DFT results

According to PBEsol on HSE06 geometries, a complex of yttrium at the hafnium position and an oxygen-site vacancy in ordered Hf<sub>0.5</sub>Zr<sub>0.5</sub>O<sub>2</sub> (space group Pc) (polar orthorhombic phase, alternating Hf/Zr (001) layers, charge state 0, S = 1/2, O site coordinated by 2 Hf and 1 Zr (average distance 2.11 Å), approximately C1 symmetry) has an integrated spin density summed over all Hf sites of 0.16 electrons, an integrated spin density summed over all O sites of 0.35 electrons, an integrated spin density summed over all Y sites of 0.18 electrons and an integrated spin density summed over all Zr sites of 0.31 electrons. According to r2SCAN on HSE06 geometries, a complex of lutetium at the hafnium position and tantalum at the hafnium position in monoclinic HfO<sub>2</sub> (q = +1, S = 1/2, approximately C1 symmetry) has an integrated spin density summed over all Hf sites of -0.04 electrons, an integrated spin density summed over all Lu sites of 0.00 electrons, an integrated spin density summed over all O sites of 1.04 electrons and an integrated spin density summed over all Ta sites of 0.00 electrons.